Simulation summary

* densified amorphous SiO2 network, one Ne atom, at one cell's bottleneck, centred 1.93 Å from the nearest atom of the undisturbed glass, closest contact Ne to O 2.20 Å: PBE0-D3(BJ) on r2SCAN+rVV10 geometries (remark: not checked against measurements; the glass is a bond-switching model) permeation activation energy E_P (maximum along the most favorable pathway through the glass, measured from the free gas) 1.29 eV, E_TS − E_min for diffusion (TS: highest point of the easiest path through the glass, min: lowest-energy site) 1.20 eV